| Crystal | Space group | Case | Theory | Remark | Result |
|---|---|---|---|---|---|
| Ir(111)/Pca2_1-Hf0.5Zr0.5O2(111)/Ir(111) junction in short circuit | - | 6 cation planes thick, ordered alloy, fcc Ir strained to fit the film, abrupt single-domain model, polarization counted from cubic fluorite, with 1/2 O added for each outermost cation at its top interface, polarized away from the top interface | PBEsol on r²SCAN+rVV10 geometries | not checked against measurements; includes any change in the interface's reconstruction | energy of the oxidized interface relative to the stoichiometric one (uncorrected, referenced to O2 at 0 K) -1.31 eV per O added |
| H interstitial in amorphous In-Hf-O (In:Hf = 5:1) | - | 155-atom sample no. 3, Fermi level at the conduction band minimum, against ½H2 | HSE06 (relaxed in HSE06) | a learned potential made the glass; not checked against measurements | formation energy at the most stable site in charge state +1 -0.91 eV; minimum E_form over sites (q = -1, non-hydride structures omitted at q = -1) 0.67 eV |
| fluorinated rutile GeO2(110), with 5.6 terminal F and 5.6 bridging F per nm² | - | etch step *GeF + HCl(g) → *GeF-Cl + H (on 1 O) (HCl splitting its H-Cl bond), 1.07 nm² cell | r²SCAN+rVV10 | other bonds change too; sensitive to the slab's thickness; charges from the smooth valence density | total Bader charge of the gas-derived atoms at the transition state 0.14 e |
| clean MgO(100) | - | F atom (bonded to Mo, and to Mg of the surface; one of 4 alike) of intact adsorbed MoF6, coverage 0.71 per nm² | PBEsol ΔSCF on r²SCAN+rVV10 geometries | not checked against measurements; a bond of the surface opens; less sure, as electrons probably drifted into a level that the hole pulls down | F 1s core-level shift (CLS) from the line of F bound to Mo in gas-phase MoF6 -3.23 eV |
| 4H-SiC | P63mc | Ge on Si's site next to a vacancy of C, on the hexagonal site of Si and the quasi-cubic site of C, net spin 1 μB at charge -1 and 0 μB at charge -2 | DD-r²SCAN | such values missed their lab check | emission linewidth at 0 K for hole capture by the -2 charge state 0.35 eV |
| reaction Al(CH3CH(CH2)CH3)3* → Al(CH3CH(CH2)CH3)2* + CH3CH(CH2)CH3* on Al-terminated θ-CuAl2(001) precovered with 5.5 I per nm² | - | 1.83 nm² cell | r²SCAN+rVV10//rev-vdW-DF2 | the same calculation in rev-vdW-DF2 missed its lab check on clean surfaces' barriers; it may split as it lands; the surface itself rearranges; the layer rearranges into a higher form than its reference, and a lower one may exist; the search may have missed a lower arrangement of the layer; only an estimate, as no saddle converged | forward activation barrier from the adsorbed reactant 0.97 eV |
| substitutional F on the O site in amorphous In-Zn-O (In:Zn = 1:2) | - | at an O site originally bonded to Zn at 1.88 Å, Zn at 1.92 Å, Zn at 1.94 Å, Zn at 2.12 Å | HSE06 (relaxed in HSE06) | a learned potential made the glass; not checked against measurements; one site in one model | Fermi level, counted upwards from the conduction band minimum, at which the ion takes two electrons and parts into a neutral O vacancy and a distant ion (charge +1) 0.66 eV |
| gaseous VMe | - | name: methylvanadium | binary-encounter-Bethe (BEB) theory on G0W0 levels//ωB97X-D3(BJ) | not checked against measurements | maximum total ionisation cross section by electron impact 8.96 Å²; electron ionization (EI) cross-section peak energy 66 eV |
| rhombohedral perovskite lanthanum aluminate | - | vanadium on the aluminum site, net spin 1 μB at charge +1 and 2 μB at charge 0 | DD-r²SCAN + one-dimensional multiphonon theory with HSE06 coupling | the carrier changes its orbital on the way; from an extrapolated curve; depends on where the coupling is taken; such values missed their lab check badly, and real capture can be far faster | hole trapping cross-section at room temperature, direct multiphonon mechanism, trap charge 0 before capture 7.7e-23 cm² |
| Ti3AlC(001)/amorphous HfO2/Ti3AlC(001) | - | Al atom (bonded to 1 H at 1.78 Å, 1 O at 1.97 Å and 4 Ti at 2.74 to 2.88 Å; bonded to the added H; in the electrode's outer plane) at interstitial H (0.9 Å outside the electrode's outer plane) in a stack | r²SCAN ΔSCF | atoms' shifts narrowly missed their lab check; one small model of the interface; the stack's own moments are left out; the frozen core made Al's shifts 12% off in test molecules | Al 2p core-level shift relative to the same atom in the defect-free structure 0.17 eV |
| antipolar Pbca-ZrO2 with 6.25% of the host cations replaced by tin | - | clamped to the polar phase's (111) plane at -2% biaxial strain, in its own lowest orientation, one quasi-random Zr30Sn2O64 cell | DFT (r2SCAN) | not checked against measurements | shortest pseudocubic lattice parameter 5.013 Å; pseudocubic lattice parameter bpc, with apc ≤ bpc ≤ cpc 5.064 Å; pseudocubic long-axis length 5.236 Å |
| otherwise H-terminated diamond (111) surface | - | reaction NH3(g) → NH2* + H* (dissociative adsorption) at two neighbouring top atoms (bare C and bare C), 0.88 nm² cell | RPBE//r²SCAN+rVV10 | not checked against measurements; a structure isn't fully relaxed; its electronic state is in doubt | ΔE_ads before reaction (negative if bound) 0.01 eV; reaction energy ΔE, separated reactants → product -2.51 eV |
| amorphous oxide with a metal composition of In:Ga:Zn = 2:1:1 | - | Ga atom (bonded to 4 O; 3.63 Å from the defect) at an O vacancy with one H 2.3 Å away (charge -1; as H on metal; the missing O was bonded to 1 In, 1 Ga and 1 Zn; the metals nearest to the vacant site are Ga at 1.6 Å, In at 1.8 Å, Zn at 2.6 Å, Zn at 2.9 Å and Ga at 3.4 Å) | LAK on r²SCAN geometries | such values missed their lab check; a learned potential made the glass; metals trap two of the electrons, and in HSE06 such forms are almost never as stable as charge +1 | ⁷¹Ga NMR quadrupolar coupling parameter C_Q -10.6 MHz |
| SiH3SiHSiH3–H bond-breaking step Si3H8* → SiH3SiHSiH3* + H* on Si-terminated TaSi2(10-12) with 3.9 N(CH3)2 nm⁻² preadsorbed | - | 1.53 nm² cell | harmonic transition-state theory on optB88-vdW//rev-vdW-DF2 | the same calculation in rev-vdW-DF2 missed its lab check on clean surfaces' barriers; an adsorbed state may be short-lived; it may split as it lands; the saddle has no imaginary mode on a rigid slab; the layer rearranges into a higher form than its reference, and a lower one may exist; the saddle is mainly another motion than the bond's breaking | log10 k_fwd (s⁻¹) at 200 °C -2.4; log10 k_fwd (s⁻¹) at 300 °C -0.3; log10 k_fwd (s⁻¹) at 400 °C 1.1 |
| the gas-phase protolysis Pt(CH3O)(CH3)(cod) + CH3OH → Pt(CH3O)2(cod) + CH4 | - | cod: 1,5-cyclooctadiene | ωB97M-V//ωB97X-D3(BJ) | this method missed its lab check on transition metals' reaction enthalpies | molar reaction enthalpy ΔrH at T = 298 K -6.1 kJ/mol; Gibbs free energy change for the reaction at 100 °C and 1 bar 6.3 kJ/mol; Gibbs free energy change for the reaction at 200 °C and 1 bar 9.9 kJ/mol; Gibbs free energy change for the reaction at 300 °C and 1 bar 13.5 kJ/mol; Gibbs free energy change for the reaction at 400 °C and 1 bar 17.1 kJ/mol |
| hydroxylated rutile SnO2(110), with 4.7 terminal OH and 4.7 bridging OH per nm² | - | adsorbed product of the step OH* + AcOH → OAc* + H2O, coverage 0.78 per nm² | r²SCAN on r²SCAN+rVV10 geometries | the product may have lower forms | E_vac(with adsorbate) − E_vac(without adsorbate) -0.14 eV |
| low-density amorphous InGaZnO4 (5.24 g/cm³) | - | O atom (neighbours Zn at 1.89 Å (which has 4 O), Zn at 1.99 Å (4 O), In at 2.08 Å (5 O)), defect-free, quenched sample 6, 1 eV broadening, energy scale calibrated to ZnO's measured peak | r²SCAN with half a core hole | such values missed their lab check; a learned potential made the glass | onset energy of the oxygen K-edge NEXAFS spectrum at the 0.25 Mb level 531.10 eV; centre of gravity of the oxygen K-edge X-ray absorption spectrum over 528–548 eV 538.66 eV; location of the 1st of 3 maxima in the O K-edge absorption cross-section 534.4 eV; O K-edge absorption peak energy (2nd of 3 peaks) 535.9 eV; energy position of peak 3 of 3 in the O K-edge absorption spectrum 540.9 eV |
| HfZrO4 (HZO) | Pc, No. 7 | Sr_Hf-Ti_Hf associate, polar orthorhombic phase, Hf and Zr in alternate (001) planes, charge -1, spin 1/2, about C1 symmetry | DD-PBE0 on HSE06 geometries | this charge is never the stable one | integrated spin density summed over all Hf sites -0.02 electrons; integrated spin density summed over all O sites 1.00 electrons; integrated spin density summed over all Sr sites 0.02 electrons; integrated spin density summed over all Ti sites 0.00 electrons; integrated spin density summed over all Zr sites 0.00 electrons |
| β-gallium oxide | C2/m, No. 12 | C_O-Va_O associate, on the O site with 3 Ga neighbours at a mean 1.91 Å and the O site with 4 Ga neighbours at a mean 2.01 Å, net spin 1 μB at charge +1 and 0 μB at charge 0, in a metastable form at charge +1 | HSE06 + one-dimensional multiphonon theory | one charge is never the lowest (negative U); other routes probably dominate; depends on where the coupling is taken; such values missed their lab check badly, and real capture can be far faster | σn(T = 300 K) for direct multiphonon capture of an electron at a defect of charge +1 2.4e-16 cm²; σn(T = 150 K) for direct multiphonon capture of an electron at a defect of charge +1 3.1e-16 cm²; σn(T = 450 K) for direct multiphonon capture of an electron at a defect of charge +1 2.1e-16 cm²; Cn (300 K, direct multiphonon capture, defect charge q = +1 before capture) 5.3e-09 cm³/s; local Arrhenius activation energy of the electron-capture cross-section σn at about 300 K, trap charge +1 before capture -0.01 eV |
| outward diffusion of N at the Al-terminated NiAl(100) surface | - | the most weakly bound atom of an adsorbed layer of 4.5 N atoms/nm² (3 per cell), with the others left on the surface, from its most stable site up to 2.15 Å deep to that on the surface | RPBE + harmonic transition-state theory on rescaled rev-vdW-DF2 geometries and vibrations | not checked against measurements; almost no barrier, so only a formal rate | lg(k/s⁻¹) at 200 °C 12.9; lg(k/s⁻¹) at 300 °C 12.9; lg(k/s⁻¹) at 400 °C 12.9 |
| protonolysis reaction TaH2F3(g) + H2(g) → TaH3F2(g) + HF(g) | - | - | ωB97M-V//ωB97X-D3(BJ) | - | Eckart κ(T) for the highest transition state at T = 100 °C 1; Eckart κ(T) for the highest transition state at T = 200 °C 1; Eckart κ(T) for the highest transition state at T = 300 °C 1; Eckart κ(T) for the highest transition state at T = 400 °C 1 |
| Nb adatom on Ru(10-10) | - | - | transition-state theory on r²SCAN+rVV10 with PBEsol's prefactor | this method missed its lab check on barriers; the slab's magnetism may be an artefact | per-path rate constant for hopping in the direction with the second-lowest barrier at 25 °C 2.2e-10 s⁻¹; per-path rate constant for hopping in the direction with the second-lowest barrier at 100 °C 5.5e-06 s⁻¹; per-path rate constant for hopping in the direction with the second-lowest barrier at 250 °C 0.55 s⁻¹; per-path rate constant for hopping in the direction with the second-lowest barrier at 400 °C 330 s⁻¹ |
| bare (110)-oriented tantalum surface | - | surface Ta atom (bonded to H and 10 Ta; level with the adsorbate-free surface's top heavy atom; one of 3 alike) beside reacted SiH3(NiPr2) (split into C6H14NSi (on Ta) and 3 × H (on Ta)), coverage 0.81 per nm² | PBEsol ΔSCF on r²SCAN+rVV10 geometries | its lab check passed, but had no case like this; other products may be lower | EB(Ta 4f7/2) (EF = 0, calibrated to one experimental line) 21.85 eV; Ta 4f7/2 core-level shift with respect to the substrate line 0.29 eV |
| corundum (alumina) | - | Na_Al, charge -1, spin 1/2, about C1 symmetry, nucleus: O with 3 Al at 1.87 to 1.96 Å and 1 Na at 2.10 Å, with the most spin | hybrid DFT (HSE06) | - | site-projected net spin of p character (PAW sphere) 0.545 electrons |